Calculations on monoclinic KCrAs₂S₇ (C2) (biaxially strained by +2.4% in the (001) plane, cell otherwise fixed) with PBEsol yield a net magnetic moment of 0.27 μB/atom. With PBE+U, we obtain for monoclinic Li₃Cr₃VO₈ (C2/m) a net magnetic moment of 0.13 μB/atom. Calculations on tetragonal Sr₂MoCrO₆ (P4/mmm) with PBE (remark: not the ground state) yield a net magnetic moment of 0.19 μB/atom. Calculations on orthorhombic manganese tetraboride (Pnnm) (FM) with PBE yield a net magnetic moment of 0.12 μB/atom. Calculations on triclinic Cu₄VO₄ (P-1) with r2SCAN yield a net magnetic moment of 0.11 μB/atom. With r²SCAN+rVV10, we obtain for tetragonal Mn₂NiZn (P4/mmm) a net magnetic moment of 2.12 μB/atom. With PBE, we obtain for MnFeGaAs (P21) a net magnetic moment of 0.76 μB/atom. With PBE+U, we obtain for rhombohedral GdCo₁₂B₆ (R-3m) a net magnetic moment of 0.00 μB/atom. When GdCo12B6 (R-3m) is measured, the saturation moment per atom is 0.0716 μB (4 K, at 2 T). With r2SCAN, we obtain for trigonal Fe₃Co₁₀Pt (P3m1) (biaxially strained by +2% in the (0001) plane) a net magnetic moment of 1.90 μB/atom. Calculations on cubic CuZr (Pm-3m) (biaxially strained by +1.5% in the (111) plane) with LDA (VWN) yield a net magnetic moment of 0.00 μB/atom. Calculations on tetragonal MnFePdNi₅ (P4/mmm) (biaxially strained by +0.8% in the (100) plane) with PBEsol yield a net magnetic moment of 1.22 μB/atom. With PBEsol, we obtain for orthorhombic VOS (Pmn2₁) (cell parameters taken from TaOS) a net magnetic moment of 0.33 μB/atom. With LDA, we obtain for MnZnCl2Br2 (C2/m) (on the lattice of MnNiCl2Br2) a net magnetic moment of 0.83 μB/atom. Calculations on Cs2NiP2O7 (Cc) with PBE+U yield a net magnetic moment of 0.17 μB/atom. Calculations on monoclinic Co₃Fe₂ (C2/m) with LDA (VWN) yield a net magnetic moment of 1.82 μB/atom. With PBE, we obtain for rhombohedral CoGa (R-3m) a net magnetic moment of 0.37 μB/atom. Calculations on orthorhombic MnGeO₄ (Cmmm) with RPBE (remark: not the ground state) yield a net magnetic moment of 0.50 μB/atom. Calculations on NdS (Fm-3m) with LDA yield a net magnetic moment of 1.89 μB/atom. Calculations on Ca2Mn3O5 (Cmmm) with PBE+U yield a net magnetic moment of 1.40 μB/atom. Calculations on monoclinic RhCoIr₂ (C2/m) with PBE (remark: not the ground state) yield a net magnetic moment of 0.47 μB/atom. Calculations on orthorhombic CaCoCrO₄ (Pnma) with r2SCAN yield a net magnetic moment of 0.00 μB/atom. With LDA, we obtain for Co (Fd-3m) (remark: doubtful) a net magnetic moment of 1.49 μB/atom. Experiment gives Co (P63/mmc) a saturation moment per atom of 1.716 μB (saturation value at 0 K). With PBE+D3(BJ), we obtain for hexagonal SbVS₄ (P-6m2) a net magnetic moment of 0.14 μB/atom. Calculations on tetragonal potassium iron(II) fluoride (P4/mmm) with LDA (VWN) yield a net magnetic moment of 0.00 μB/atom.